Computed values

1. V3Cr2Au in P4/mmm, 197Au Mössbauer spectrum: r2SCAN meta-GGA Au quadrupole splitting -1.72 mm/s, EFG V_zz (Au) -16.2 ×10²¹ V/m², Au quadrupolar asymmetry parameter η_Q 0.00
2. lead iridium fluoride PbIrF7 in P-1, 193Ir Mössbauer parameters: r2SCAN+rVV10 Ir quadrupole splitting 5.83 mm/s, EFG V_zz (Ir) 37.7 ×10²¹ V/m², Ir quadrupolar asymmetry parameter η_Q 0.14
3. HfZrNbAu intermetallic in P4mm, 197Au Mössbauer parameters: r2SCAN meta-GGA Au quadrupole splitting -2.94 mm/s, EFG V_zz (Au) -27.7 ×10²¹ V/m², Au quadrupolar asymmetry parameter η_Q 0.00
4. magnesium iridium copper boride Mg3Ir3Cu2B in P-62m, 193Ir Mössbauer parameters: r2SCAN meta-GGA Ir quadrupole splitting 1.71 mm/s, EFG V_zz (Ir) 10.3 ×10²¹ V/m², Ir quadrupolar asymmetry parameter η_Q 0.68
5. AgAu2Sn8 intermetallic in C2/m, 197Au Mössbauer parameters: r2SCAN meta-GGA Au quadrupole splitting -0.89 mm/s, EFG V_zz (Au) -7.54 ×10²¹ V/m², Au quadrupolar asymmetry parameter η_Q 0.86
6. La2AuAl intermetallic in P2_1/m, 197Au Mössbauer parameters: r2SCAN meta-GGA Au quadrupole splitting 3.71 mm/s, EFG V_zz (Au) 31.9 ×10²¹ V/m², Au quadrupolar asymmetry parameter η_Q 0.77
7. CaIrGa2Al2 intermetallic in Pmma, 193Ir Mössbauer parameters: r2SCAN meta-GGA Ir quadrupole splitting 0.22 mm/s, EFG V_zz (Ir) 1.22 ×10²¹ V/m², Ir quadrupolar asymmetry parameter η_Q 0.98
8. La8CoIrPt2 intermetallic in P2/m, 193Ir Mössbauer parameters: r2SCAN meta-GGA Ir quadrupole splitting 4.07 mm/s, EFG V_zz (Ir) 25.1 ×10²¹ V/m², Ir quadrupolar asymmetry parameter η_Q 0.58
9. IrPdGa2 intermetallic in P4/mmm, 193Ir Mössbauer parameters: r2SCAN meta-GGA Ir quadrupole splitting 1.73 mm/s, EFG V_zz (Ir) 11.2 ×10²¹ V/m², Ir quadrupolar asymmetry parameter η_Q 0.00
10. HoAu4 in I4/m, 197Au Mössbauer spectrum: r2SCAN meta-GGA Au quadrupole splitting -0.92 mm/s, EFG V_zz (Au) -8.23 ×10²¹ V/m², Au quadrupolar asymmetry parameter η_Q 0.61
11. cesium gold selenide CsAuSe3 in C2/c, 197Au Mössbauer parameters: r2SCAN+rVV10 Au quadrupole splitting -5.01 mm/s, EFG V_zz (Au) -47.2 ×10²¹ V/m², Au quadrupolar asymmetry parameter η_Q 0.05
12. BaAu2Te2 in I41/amd, 197Au Mössbauer spectrum: r2SCAN+rVV10 Au quadrupole splitting -4.61 mm/s, EFG V_zz (Au) -43.3 ×10²¹ V/m², Au quadrupolar asymmetry parameter η_Q 0.14
13. CrNiRhIr intermetallic in Pmm2, 193Ir Mössbauer parameters: r2SCAN meta-GGA Ir quadrupole splitting 1.61 mm/s, EFG V_zz (Ir) 10.3 ×10²¹ V/m², Ir quadrupolar asymmetry parameter η_Q 0.26
14. IrPd8Pt2 intermetallic in C2/m, 193Ir Mössbauer parameters: r2SCAN meta-GGA Ir quadrupole splitting -0.33 mm/s, EFG V_zz (Ir) -2.07 ×10²¹ V/m², Ir quadrupolar asymmetry parameter η_Q 0.56
15. La6IrAu2 intermetallic in P2_1/c, 197Au Mössbauer parameters: r2SCAN meta-GGA Au quadrupole splitting -1.68 mm/s, EFG V_zz (Au) -14.2 ×10²¹ V/m², Au quadrupolar asymmetry parameter η_Q 0.85
16. YPd9Au2 intermetallic in P4/mmm, 197Au Mössbauer parameters: r2SCAN meta-GGA Au quadrupole splitting -0.01 mm/s